DFT results

Task: estimate the DFT-r2SCAN result for Y₂HfO₅ (yttrium hafnium oxide) (Cmcm).
Answer: a-axis lattice constant 4.085 angstrom, cell length b 11.18 angstrom, c-axis length 10.81 angstrom, density 5.872 g/cc, average distance from each atom to its closest neighbor 2.107 angstrom and minimum distance between any two atoms 2.010 angstrom

Task: estimate the DFT-r2SCAN result for Se substituting for S (site 3 of 3) in La3CuSiS7 (P63) (1 in 28).
Answer: a-axis lattice constant 10.38 angstrom, c-axis length 5.860 angstrom, average distance from the impurity site to its closest neighbour 2.277 angstrom and per-atom volume change ΔV/V0 0.426 %

Task: estimate the DFT-PBEsol result for the Tl_Si defect in cubic BaSi₂ (1 out of 32).
Answer: a-axis lattice constant 6.691 angstrom, average bond length at the dopant site (3 nearest neighbors) 2.662 angstrom and per-atom volume change ΔV/V0 1.450 %

Q: What does DFT-r2SCAN give for Li substituting for Zn in Cu6Zn (R-3) (1 in 4)?
A: The a-axis lattice constant is 6.741 angstrom, the c-axis length is 6.225 angstrom, the average bond length at the dopant site (12 nearest neighbors) is 2.549 angstrom and the per-atom volume change ΔV/V0 is -0.379 %.

Q: What does DFT-r2SCAN give for Sr2CoReO6 (P21/c) (remark: not the ground state)?
A: The a-axis lattice constant is 5.591 angstrom, the cell length b is 5.562 angstrom, the c-axis length is 9.632 angstrom, the density is 7.026 g/cc, the average distance from each atom to its closest neighbor is 2.052 angstrom and the lattice angle β of the conventional cell is 125.4 degrees.

Measurements on TaCo2 (Fd-3m) find a = 6.765 Å (MgCu2 type). Measurements on TaCo2 (α, MgZn2 type, P63/mmc) find a density of 12.73 g/cm³ (X-ray density, X-ray diffraction).
Q: What does DFT-PBEsol give for TaCo2 (Fd-3m)?
A: The a-axis lattice constant is 6.638 angstrom, the density is 13.57 g/cc, the average distance from each atom to its closest neighbor is 2.482 angstrom and the average bond length from Co to its 6 closest atoms is 2.347 angstrom.

Q: What does DFT-r2SCAN give for the Sb_Ge defect (4-fold site) in Ca₂PtGe₂ (calcium platinum germanide) (C2/m) (1 out of 12)?
A: The a-axis lattice constant is 10.71 angstrom, the cell length b is 4.411 angstrom, the c-axis length is 10.55 angstrom, the average bond length at the dopant site (4 nearest neighbors) is 2.767 angstrom and the per-atom volume change ΔV/V0 is 1.474 %.

Task: estimate the DFT-r2SCAN result for Ba₂Y₂O₅ (barium yttrium oxide) (C2/m).
Answer: a-axis lattice constant 12.35 angstrom, cell length b 4.302 angstrom, c-axis length 7.078 angstrom, density 5.655 g/cc, average distance from each atom to its closest neighbor 2.348 angstrom and lattice angle β of the conventional cell 123.7 degrees